{"compound": "rhombohedral GdZnPO", "space_group": "R3̄m", "system": "(112̄0) facet, 3.9 Å thick film", "method": "PBEsol+SOC", "surface energy per unit area [J/m²]": 0.97}
{"compound": "triclinic RbBi₂Br₇", "space_group": "P1̄", "system": "(110) facet, 12.7 Å thick film", "method": "vdW-DF3-opt1", "remark": "doubtful: it includes the strain energy of another functional's geometry", "surface energy per unit area [J/m²]": 0.30}
{"compound": "monoclinic ordered In₀.₅Ga₀.₅S₀.₅Se₀.₅", "space_group": "P2/m", "system": "(100) facet, 18.9 Å thick film", "method": "PBEsol", "surface energy per unit area [J/m²]": 0.43}
{"compound": "Ti2V3Si4", "space_group": "P21/c", "system": "(100) surface, 12.1 Å film", "method": "WC", "remark": "doubtful: it includes the strain energy of another functional's geometry", "surface energy per unit area [J/m²]": 2.39}
{"compound": "hexagonal tantalum disilicide", "system": "(112̄0) facet, 7.9 Å thick film", "method": "LDA", "remark": "doubtful: it includes the strain energy of another functional's geometry", "surface energy per unit area [J/m²]": 2.68}
{"compound": "orthorhombic CoNiSi", "space_group": "Pnma", "system": "(001) facet, 14.0 Å thick film", "method": "optB86b-vdW", "remark": "doubtful: it includes the strain energy of another functional's geometry", "surface energy per unit area [J/m²]": 2.47}
{"compound": "tetragonal LaRhPdSbAs", "space_group": "P4/nmm", "system": "(100) facet, 13.4 Å thick film", "method": "SevenNet-0 (machine-learned potential)", "surface energy per unit area [J/m²]": 0.71}
{"compound": "orthorhombic Mn₃Ga₂Al", "space_group": "Cmmm", "system": "(100) facet, 7.6 Å thick film", "method": "HSE06", "remark": "doubtful: it includes the strain energy of another functional's geometry", "surface energy per unit area [J/m²]": 0.83}
{"compound": "tetragonal Sc₅MnCu₄", "space_group": "P4/mmm", "system": "(110) facet, 6.7 Å thick film", "method": "r2SCAN", "surface energy per unit area [J/m²]": 1.37}
{"compound": "AuAgIn", "space_group": "I4mm", "system": "(110) surface, 15.2 Å film", "method": "HSE06", "remark": "doubtful: it includes the strain energy of another functional's geometry", "surface energy per unit area [J/m²]": 0.43}
{"compound": "orthorhombic NbMo₄", "space_group": "Fmmm", "system": "(010) facet, 6.7 Å thick film", "method": "HSE06", "remark": "doubtful: it includes the strain energy of another functional's geometry", "surface energy per unit area [J/m²]": 3.20}
{"compound": "Pt4Si", "space_group": "P4/nmm", "system": "(100) surface, 3.9 Å film", "method": "r²SCAN+D3(BJ)", "surface energy per unit area [J/m²]": 2.23}
{"compound": "CuPtSb", "space_group": "Cmce", "system": "(110) surface, 9.8 Å film", "method": "HSE12s", "remark": "doubtful: it includes the strain energy of another functional's geometry", "surface energy per unit area [J/m²]": 0.97}
{"compound": "Sr2MgS3", "space_group": "P-3m1", "system": "(10-10) surface, 14.0 Å film", "method": "PBEsol+D3(BJ)", "remark": "doubtful: it includes the strain energy of another functional's geometry", "surface energy per unit area [J/m²]": 1.20}
{"compound": "tetragonal ScCoNiGe₂", "space_group": "I4̄m2", "system": "(100) facet, 3.8 Å thick film", "method": "PBEsol", "surface energy per unit area [J/m²]": 1.61}
{"compound": "rutile vanadium(IV) oxide", "system": "(100) facet, 4.5 Å thick film", "method": "PET-OMat-S (machine-learned potential)", "surface energy per unit area [J/m²]": 1.00}
{"compound": "tetragonal RuGeSi", "space_group": "P4/nmm", "system": "(001) facet, 5.4 Å thick film", "method": "mBEEF", "remark": "doubtful: it includes the strain energy of another functional's geometry", "surface energy per unit area [J/m²]": 1.26}
{"compound": "tetragonal Ti₆C₂N", "space_group": "P4₂/mnm", "system": "(001) facet, 9.2 Å thick film", "method": "HSE12s", "remark": "doubtful: it includes the strain energy of another functional's geometry", "surface energy per unit area [J/m²]": 3.31}
{"compound": "tetragonal MgPd₈", "space_group": "I4/mmm", "system": "(100) facet, 8.2 Å thick film", "method": "r2SCAN", "surface energy per unit area [J/m²]": 1.82}
{"compound": "hexagonal La₃Ir₂PtSn₃", "space_group": "P6̄2m", "system": "(101̄0) facet, 13.0 Å thick film", "method": "r2SCAN", "surface energy per unit area [J/m²]": 1.10}
{"compound": "rhombohedral Sr₂CuGa", "space_group": "R3m", "system": "(112̄0) facet, 6.5 Å thick film", "method": "WC", "remark": "doubtful: it includes the strain energy of another functional's geometry", "surface energy per unit area [J/m²]": 0.81}
{"compound": "HgSnBi2", "space_group": "Fm-3m", "system": "(110) surface, 8.1 Å film", "method": "HSE06", "remark": "doubtful: it includes the strain energy of another functional's geometry", "surface energy per unit area [J/m²]": 0.22}
{"compound": "orthorhombic Y₃GeTe₂", "space_group": "Immm", "system": "(100) facet, 8.4 Å thick film", "method": "HSE06", "remark": "doubtful: it includes the strain energy of another functional's geometry", "surface energy per unit area [J/m²]": 1.06}
{"compound": "orthorhombic Ba₃Ge₄", "space_group": "Immm", "system": "(100) facet, 8.5 Å thick film", "method": "PET-MAD-S 1.6 (machine-learned potential)", "surface energy per unit area [J/m²]": 0.50}